Calculations on the gas-phase reaction GeMe4 + NH3 → GeMe3(NH2) + CH4 with transition-state theory on r2SCAN-D4//PBE0-D3(BJ) (remark: not checked against measurements; the barrier from the reactants' complex may be much higher) yield a lg(k′/s⁻¹) at 200 °C and 100 Pa coreactant partial pressure, pseudo-first-order of -20.7, a lg(k′/s⁻¹) at 300 °C and 100 Pa coreactant partial pressure, pseudo-first-order of -16.5 and a lg(k′/s⁻¹) at 400 °C and 100 Pa coreactant partial pressure, pseudo-first-order of -13.5. With transition-state theory on ωB97M(2)//PBE0-D3(BJ), we obtain for the gas-phase reaction Ir(dmap)3 + H2O → Ir(OH)(dmap)2 + Hdmap (dmap: 1-dimethylamino-2-propoxo) (remark: not checked against measurements; the saddle lies below the separated products; the barrier from the reactants' complex may be much higher) a lg(k′/s⁻¹) at 200 °C and 100 Pa coreactant partial pressure, pseudo-first-order of 1.2, a lg(k′/s⁻¹) at 300 °C and 100 Pa coreactant partial pressure, pseudo-first-order of 1.5 and a lg(k′/s⁻¹) at 400 °C and 100 Pa coreactant partial pressure, pseudo-first-order of 1.6. Calculations on the gas-phase reaction IrF5 + H2 → IrHF4 + HF with transition-state theory on CCSD(T)//PBE0-D3(BJ) (remark: not checked against measurements; oxidative addition wasn't searched) yield a lg(k′/s⁻¹) at 200 °C and 100 Pa coreactant partial pressure, pseudo-first-order of 2.7, a lg(k′/s⁻¹) at 300 °C and 100 Pa coreactant partial pressure, pseudo-first-order of 2.8 and a lg(k′/s⁻¹) at 400 °C and 100 Pa coreactant partial pressure, pseudo-first-order of 2.9. With transition-state theory on PBE0-D3(BJ), we obtain for the gas-phase reaction Ge(OEt)4 + H2S → Ge(OEt)3(SH) + EtOH (remark: not checked against measurements; the barrier from the reactants' complex may be much higher) a lg(k′/s⁻¹) at 200 °C and 100 Pa coreactant partial pressure, pseudo-first-order of -4.9, a lg(k′/s⁻¹) at 300 °C and 100 Pa coreactant partial pressure, pseudo-first-order of -3.7 and a lg(k′/s⁻¹) at 400 °C and 100 Pa coreactant partial pressure, pseudo-first-order of -2.8. Calculations on the gas-phase reaction TaH5 + NH3 → TaH4(NH2) + H2 with transition-state theory on r2SCAN-D4//ωB97M-V (remark: not checked against measurements; the reactants first form a complex; the barrier from the reactants' complex may be much higher) yield a lg(k′/s⁻¹) at 400 °C and 100 Pa coreactant partial pressure, pseudo-first-order of 6.8. Calculations on the gas-phase reaction CoCp(CO)2 + HF → CoF(CO)2 + CpH with transition-state theory on ωB97M(2)//PBE0-D3(BJ) (remark: not checked against measurements; the saddle lies below the separated products; far from the other functionals; a ground state's spin is unsure; the products need a change of spin; the barrier from the reactants' complex may be much higher) yield a lg(k′/s⁻¹) at 200 °C and 100 Pa coreactant partial pressure, pseudo-first-order of -23.6, a lg(k′/s⁻¹) at 300 °C and 100 Pa coreactant partial pressure, pseudo-first-order of -17.8 and a lg(k′/s⁻¹) at 400 °C and 100 Pa coreactant partial pressure, pseudo-first-order of -13.7. Calculations on the gas-phase reaction Mg(iPr-amd)2 + H2O → Mg(OH)(iPr-amd) + HiPr-amd (iPr-amd: N,N'-diisopropylacetamidinato) with transition-state theory on PBE0-D3(BJ)//ωB97M-V (remark: not checked against measurements; the saddle lies below the separated products; the reactants first form a complex; a lower saddle may have been missed; the barrier from the reactants' complex may be much higher) yield a lg(k′/s⁻¹) at 200 °C and 100 Pa coreactant partial pressure, pseudo-first-order of 3.5, a lg(k′/s⁻¹) at 300 °C and 100 Pa coreactant partial pressure, pseudo-first-order of 4.7 and a lg(k′/s⁻¹) at 400 °C and 100 Pa coreactant partial pressure, pseudo-first-order of 4.9. Calculations on the gas-phase reaction Al(OiPr)3 + H2O → Al(OH)(OiPr)2 + iPrOH with transition-state theory on ωB97M(2)//PBE0-D3(BJ) (remark: not checked against measurements; the saddle lies below the separated products; the reactants first form a complex; the barrier from the reactants' complex may be much higher) yield a lg(k′/s⁻¹) at 400 °C and 100 Pa coreactant partial pressure, pseudo-first-order of 6.6. Calculations on the gas-phase reaction Rh(allyl)(chd) + H2 → RhH(chd) + propene (chd: 1,3-cyclohexadiene) with transition-state theory on ωB97M(2)//PBE0-D3(BJ) (remark: not checked against measurements; a lower saddle may have been missed; oxidative addition wasn't searched) yield a lg(k′/s⁻¹) at 200 °C and 100 Pa coreactant partial pressure, pseudo-first-order of -15.7, a lg(k′/s⁻¹) at 300 °C and 100 Pa coreactant partial pressure, pseudo-first-order of -12.2 and a lg(k′/s⁻¹) at 400 °C and 100 Pa coreactant partial pressure, pseudo-first-order of -9.8. With transition-state theory on r2SCAN-D4//PBE0-D3(BJ), we obtain for the gas-phase reaction Ti(OEt)4 + H2 → TiH(OEt)3 + EtOH (remark: not checked against measurements; the saddle lies below the separated products) a lg(k′/s⁻¹) at 200 °C and 100 Pa coreactant partial pressure, pseudo-first-order of -11.1, a lg(k′/s⁻¹) at 300 °C and 100 Pa coreactant partial pressure, pseudo-first-order of -8.5 and a lg(k′/s⁻¹) at 400 °C and 100 Pa coreactant partial pressure, pseudo-first-order of -6.7. Calculations on the gas-phase reaction InBr3 + HF → InFBr2 + HBr with transition-state theory on r2SCAN-D4//ωB97M-V (remark: not checked against measurements; the saddle lies below the separated products; a lower saddle may have been missed; the barrier from the reactants' complex may be much higher) yield a lg(k′/s⁻¹) at 200 °C and 100 Pa coreactant partial pressure, pseudo-first-order of 0.2, a lg(k′/s⁻¹) at 300 °C and 100 Pa coreactant partial pressure, pseudo-first-order of 1.5 and a lg(k′/s⁻¹) at 400 °C and 100 Pa coreactant partial pressure, pseudo-first-order of 2.1. Calculations on the gas-phase reaction BEt3 + H2O → BEt2(OH) + C2H6 with transition-state theory on ωB97M-V//PBE0-D3(BJ) (remark: not checked against measurements; the barrier from the reactants' complex may be much higher) yield a lg(k′/s⁻¹) at 200 °C and 100 Pa coreactant partial pressure, pseudo-first-order of -7.8, a lg(k′/s⁻¹) at 300 °C and 100 Pa coreactant partial pressure, pseudo-first-order of -6.0 and a lg(k′/s⁻¹) at 400 °C and 100 Pa coreactant partial pressure, pseudo-first-order of -4.7. Calculations on the gas-phase reaction B(OEt)3 + NH3 → B(NH2)(OEt)2 + EtOH with transition-state theory on CCSD(T)//PBE0-D3(BJ) (remark: not checked against measurements; the barrier from the reactants' complex may be much higher) yield a lg(k′/s⁻¹) at 200 °C and 100 Pa coreactant partial pressure, pseudo-first-order of -9.7, a lg(k′/s⁻¹) at 300 °C and 100 Pa coreactant partial pressure, pseudo-first-order of -7.5 and a lg(k′/s⁻¹) at 400 °C and 100 Pa coreactant partial pressure, pseudo-first-order of -6.0. Calculations on the gas-phase reaction InI3 + H2O → InI2(OH) + HI with transition-state theory on r2SCAN-D4//ωB97M-V (remark: not checked against measurements; the saddle lies below the separated products; the barrier from the reactants' complex may be much higher) yield a lg(k′/s⁻¹) at 200 °C and 100 Pa coreactant partial pressure, pseudo-first-order of -4.6, a lg(k′/s⁻¹) at 300 °C and 100 Pa coreactant partial pressure, pseudo-first-order of -3.1 and a lg(k′/s⁻¹) at 400 °C and 100 Pa coreactant partial pressure, pseudo-first-order of -2.1. Calculations on the gas-phase reaction WCl4 + SiH4 → WHCl3 + SiH3Cl with transition-state theory on PBE0-D3(BJ) (remark: not checked against measurements; oxidative addition wasn't searched) yield a lg(k′/s⁻¹) at 200 °C and 100 Pa coreactant partial pressure, pseudo-first-order of -4.1, a lg(k′/s⁻¹) at 300 °C and 100 Pa coreactant partial pressure, pseudo-first-order of -2.8 and a lg(k′/s⁻¹) at 400 °C and 100 Pa coreactant partial pressure, pseudo-first-order of -1.8. Calculations on the gas-phase reaction Zn(OtBu)2 + H2O → Zn(OH)(OtBu) + tBuOH with transition-state theory on CCSD(T)//PBE0-D3(BJ) (remark: not checked against measurements; the saddle lies below the separated products; the reactants first form a complex; the barrier from the reactants' complex may be much higher) yield a lg(k′/s⁻¹) at 200 °C and 100 Pa coreactant partial pressure, pseudo-first-order of 4.5, a lg(k′/s⁻¹) at 300 °C and 100 Pa coreactant partial pressure, pseudo-first-order of 4.0 and a lg(k′/s⁻¹) at 400 °C and 100 Pa coreactant partial pressure, pseudo-first-order of 3.7. With transition-state theory on r2SCAN-D4//PBE0-D3(BJ), we obtain for the gas-phase reaction Ge(dmamp)2 + HF → GeF(dmamp) + Hdmamp (dmamp: 1-dimethylamino-2-methyl-2-propoxo) (remark: not checked against measurements; the reactants first form a complex; the barrier from the reactants' complex may be much higher) a lg(k′/s⁻¹) at 200 °C and 100 Pa coreactant partial pressure, pseudo-first-order of 3.3, a lg(k′/s⁻¹) at 300 °C and 100 Pa coreactant partial pressure, pseudo-first-order of 3.2 and a lg(k′/s⁻¹) at 400 °C and 100 Pa coreactant partial pressure, pseudo-first-order of 3.0. Calculations on the gas-phase reaction VH4 + NH3 → VH3(NH2) + H2 with transition-state theory on ωB97M-V//PBE0-D3(BJ) (remark: not checked against measurements; the reactants first form a complex; the barrier from the reactants' complex may be much higher) yield a lg(k′/s⁻¹) at 300 °C and 100 Pa coreactant partial pressure, pseudo-first-order of 6.5 and a lg(k′/s⁻¹) at 400 °C and 100 Pa coreactant partial pressure, pseudo-first-order of 6.0. With transition-state theory on ωB97M(2)//PBE0-D3(BJ), we obtain for the gas-phase reaction MoCpEt(CO)3 + NH3 → MoEt(NH2)(CO)3 + CpH (remark: not checked against measurements; the saddle lies below the separated products; the barrier from the reactants' complex may be much higher) a lg(k′/s⁻¹) at 200 °C and 100 Pa coreactant partial pressure, pseudo-first-order of -20.0, a lg(k′/s⁻¹) at 300 °C and 100 Pa coreactant partial pressure, pseudo-first-order of -16.1 and a lg(k′/s⁻¹) at 400 °C and 100 Pa coreactant partial pressure, pseudo-first-order of -13.3. With transition-state theory on ωB97M-V//PBE0-D3(BJ), we obtain for the gas-phase reaction SiH3Me + NH3 → SiH3(NH2) + CH4 (remark: not checked against measurements; the barrier from the reactants' complex may be much higher) a lg(k′/s⁻¹) at 200 °C and 100 Pa coreactant partial pressure, pseudo-first-order of -19.8, a lg(k′/s⁻¹) at 300 °C and 100 Pa coreactant partial pressure, pseudo-first-order of -15.8 and a lg(k′/s⁻¹) at 400 °C and 100 Pa coreactant partial pressure, pseudo-first-order of -13.0. Calculations on the gas-phase reaction In(OEt)3 + H2O → In(OH)(OEt)2 + EtOH with transition-state theory on r2SCAN-D4//PBE0-D3(BJ) (remark: not checked against measurements; the saddle lies below the separated products; the reactants first form a complex; the barrier from the reactants' complex may be much higher; at the collision or kT/h limit) yield a lg(k′/s⁻¹) at 300 °C and 100 Pa coreactant partial pressure, pseudo-first-order of 6.9. With transition-state theory on ωB97M-V//PBE0-D3(BJ), we obtain for the gas-phase reaction Ca(dmap)2 + H2O → Ca(OH)(dmap) + Hdmap (dmap: 1-dimethylamino-2-propoxo) (remark: not checked against measurements; the saddle lies below the separated products; the reactants first form a complex; the barrier from the reactants' complex may be much higher) a lg(k′/s⁻¹) at 200 °C and 100 Pa coreactant partial pressure, pseudo-first-order of 3.8, a lg(k′/s⁻¹) at 300 °C and 100 Pa coreactant partial pressure, pseudo-first-order of 4.8 and a lg(k′/s⁻¹) at 400 °C and 100 Pa coreactant partial pressure, pseudo-first-order of 5.4. Calculations on the gas-phase reaction In(NEtMe)3 + NH3 → In(NH2)(NEtMe)2 + HNEtMe with transition-state theory on ωB97M-V//PBE0-D3(BJ) (remark: not checked against measurements; the saddle lies below the separated products; the reactants first form a complex; the barrier from the reactants' complex may be much higher) yield a lg(k′/s⁻¹) at 200 °C and 100 Pa coreactant partial pressure, pseudo-first-order of 4.8, a lg(k′/s⁻¹) at 300 °C and 100 Pa coreactant partial pressure, pseudo-first-order of 4.3 and a lg(k′/s⁻¹) at 400 °C and 100 Pa coreactant partial pressure, pseudo-first-order of 3.9. With transition-state theory on r2SCAN-D4//PBE0-D3(BJ), we obtain for the gas-phase reaction MnCp2 + H2O → MnCp(OH) + CpH (remark: not checked against measurements; the saddle lies below the separated products; a ground state's spin is unsure; the barrier from the reactants' complex may be much higher) a lg(k′/s⁻¹) at 200 °C and 100 Pa coreactant partial pressure, pseudo-first-order of 0.4, a lg(k′/s⁻¹) at 300 °C and 100 Pa coreactant partial pressure, pseudo-first-order of 0.8 and a lg(k′/s⁻¹) at 400 °C and 100 Pa coreactant partial pressure, pseudo-first-order of 1.0. With transition-state theory on r2SCAN-D4//ωB97M-V, we obtain for the gas-phase reaction AlMeCl2 + H2O → AlMeCl(OH) + HCl (remark: not checked against measurements; the saddle lies below the separated products; the reactants first form a complex; the barrier from the reactants' complex may be much higher) a lg(k′/s⁻¹) at 200 °C and 100 Pa coreactant partial pressure, pseudo-first-order of 4.5, a lg(k′/s⁻¹) at 300 °C and 100 Pa coreactant partial pressure, pseudo-first-order of 4.2 and a lg(k′/s⁻¹) at 400 °C and 100 Pa coreactant partial pressure, pseudo-first-order of 3.9. With transition-state theory on CCSD(T)//PBE0-D3(BJ), we obtain for the gas-phase reaction InF3 + H2S → InF2(SH) + HF (remark: not checked against measurements; the reactants first form a complex; the barrier from the reactants' complex may be much higher) a lg(k′/s⁻¹) at 400 °C and 100 Pa coreactant partial pressure, pseudo-first-order of 6.6. Calculations on the gas-phase reaction SnI4 + H2S → SnI3(SH) + HI with transition-state theory on PBE0-D3(BJ) (remark: not checked against measurements; the barrier from the reactants' complex may be much higher) yield a lg(k′/s⁻¹) at 200 °C and 100 Pa coreactant partial pressure, pseudo-first-order of -5.7, a lg(k′/s⁻¹) at 300 °C and 100 Pa coreactant partial pressure, pseudo-first-order of -4.2 and a lg(k′/s⁻¹) at 400 °C and 100 Pa coreactant partial pressure, pseudo-first-order of -3.0. With transition-state theory on ωB97M(2)//PBE0-D3(BJ), we obtain for the gas-phase reaction Ir(Me-amd)(cod) + NH3 → Ir(NH2)(cod) + HMe-amd (Me-amd: N,N'-dimethylacetamidinato, cod: 1,5-cyclooctadiene) (remark: not checked against measurements; the saddle lies below the separated products; a species has a lower, rearranged form; the reactants first form a complex; the barrier from the reactants' complex may be much higher) a lg(k′/s⁻¹) at 200 °C and 100 Pa coreactant partial pressure, pseudo-first-order of -9.3, a lg(k′/s⁻¹) at 300 °C and 100 Pa coreactant partial pressure, pseudo-first-order of -6.0 and a lg(k′/s⁻¹) at 400 °C and 100 Pa coreactant partial pressure, pseudo-first-order of -3.7. Calculations on the gas-phase reaction Sn(iPr)(NMe2)3 + NH3 → Sn(NH2)(NMe2)3 + C3H8 with transition-state theory on ωB97M(2)//PBE0-D3(BJ) (remark: not checked against measurements; the barrier from the reactants' complex may be much higher) yield a lg(k′/s⁻¹) at 200 °C and 100 Pa coreactant partial pressure, pseudo-first-order of -17.0, a lg(k′/s⁻¹) at 300 °C and 100 Pa coreactant partial pressure, pseudo-first-order of -13.5 and a lg(k′/s⁻¹) at 400 °C and 100 Pa coreactant partial pressure, pseudo-first-order of -11.1. With transition-state theory on ωB97M-V//PBE0-D3(BJ), we obtain for the gas-phase reaction WOF4 + SiH4 → W(O)HF3 + SiH3F (remark: not checked against measurements) a lg(k′/s⁻¹) at 200 °C and 100 Pa coreactant partial pressure, pseudo-first-order of -8.1, a lg(k′/s⁻¹) at 300 °C and 100 Pa coreactant partial pressure, pseudo-first-order of -6.1 and a lg(k′/s⁻¹) at 400 °C and 100 Pa coreactant partial pressure, pseudo-first-order of -4.7. With transition-state theory on r2SCAN-D4//PBE0-D3(BJ), we obtain for the gas-phase reaction InI3 + H2S → InI2(SH) + HI (remark: not checked against measurements; the saddle lies below the separated products; the barrier from the reactants' complex may be much higher) a lg(k′/s⁻¹) at 200 °C and 100 Pa coreactant partial pressure, pseudo-first-order of 0.0, a lg(k′/s⁻¹) at 300 °C and 100 Pa coreactant partial pressure, pseudo-first-order of 0.5 and a lg(k′/s⁻¹) at 400 °C and 100 Pa coreactant partial pressure, pseudo-first-order of 0.9. Calculations on the gas-phase reaction HfCp2Me2 + H2O → HfCpMe2(OH) + CpH with transition-state theory on r2SCAN-D4//PBE0-D3(BJ) (remark: not checked against measurements; the barrier from the reactants' complex may be much higher) yield a lg(k′/s⁻¹) at 200 °C and 100 Pa coreactant partial pressure, pseudo-first-order of -5.0, a lg(k′/s⁻¹) at 300 °C and 100 Pa coreactant partial pressure, pseudo-first-order of -3.6 and a lg(k′/s⁻¹) at 400 °C and 100 Pa coreactant partial pressure, pseudo-first-order of -2.6.